{"formula": "α-cristobalite SiO2(101) surface with 4.9 single silanol groups per nm²", "case": "band of the Si-O stretch of OH bonded to Si (mixed with the motion of the slab's own bonds; one mode per cell) at the reacting site after the step O-Hf(OMe)3* + H2S → O-Hf(OMe)2(SH)* + MeOH (earlier: Hf(OMe)4 monomer binds at O-H and loses OMe as MeOH), A_cell = 1.6 nm²", "xc": "r2SCAN+rVV10", "remark": "the product may have lower forms", "average length of the bonds undergoing the stretching vibration [angstrom]": 1.628, "interatomic force constant along the bond axis, from the Cartesian Hessian [eV/Å²]": 25.8, "portion of the band attributable to the stated motion [%]": 76}
{"formula": "otherwise H-terminated Si(110)", "case": "band of the antisymmetric Sn-H stretch of SnH3 bonded to Si (one mode per cell) at the reacting site after the step SnH4(g) → SnH3* + H* (at two bonded surface atoms (bare Si and bare Si)), A_cell = 1.3 nm²", "xc": "r2SCAN+rVV10", "remark": "the product may have lower forms", "average length of the bonds undergoing the stretching vibration [angstrom]": 1.716, "interatomic force constant along the bond axis, from the Cartesian Hessian [eV/Å²]": 12.4}
{"formula": "β-Si3N4(0001) with 6.0 NH2 and 6.0 NH per nm²", "case": "band of the N-H stretch of weakly hydrogen-bonded NH bonded to Hf and Si (one mode per cell) at the reacting site before the step N-Hf(NH2)(NMe2)2* + NH3 → N-Hf(NH2)2(NMe2)* + HNMe2 (earlier: Hf(NMe2)4 binds at N-H and loses NMe2 as HNMe2, then NH3 replaces the grafted group's NMe2 with NH2, releasing HNMe2), 1.5 nm² cell", "xc": "r2SCAN+rVV10", "average length of the bonds undergoing the stretching vibration [angstrom]": 1.013, "interatomic force constant along the bond axis, from the Cartesian Hessian [eV/Å²]": 41.5, "H···N hydrogen-bond length [angstrom]": 2.47}
{"formula": "hydroxylated monoclinic HfO2(-111) with terminal and bridging OH densities of 2.3 and 2.3 nm⁻² respectively", "case": "band of the O-H stretch of hydrogen-bonded OH bonded to two Hf (the lower in wavenumber of 2 such; one mode per cell) at the reacting site after the step O-H* + MoF6 → O-MoF5* + HF, A_cell = 1.3 nm²", "xc": "PBEsol", "remark": "other bonds also changed, which the equation doesn't show; the product may have lower forms", "average length of the bonds undergoing the stretching vibration [angstrom]": 1.030}